MgY₅Sc₄ in P4/mmm, no. 123 | MACE-MPA-0 (machine-learned potential) (remark: without LO-TO splitting) | highest zone-center phonon: 185 cm⁻¹
La₂YScO₆ in P2₁/c, no. 14 | r2SCAN meta-GGA | hole mass (harmonic mean over directions): 1.871 m_e